DFT results

Q: What does HSE06 (relaxed in HSE06) give for O at an interstitial site in a-InGaZnO4 (at a site where it rests at charge 0 as a peroxide ion, with O bonded to Ga at 2.04 Å, Zn at 2.16 Å, In at 2.27 Å, and O bonded to Ga at 2.06 Å, Ga at 2.15 Å, In at 2.42 Å) (remark: a learned potential made the glass; not checked against measurements, and a related check on crystals missed; the RPA puts such levels lower in energy; one site in one model; includes a lasting rearrangement of the glass)?
A: The transition level below conduction band (0/-2) is 1.02 eV.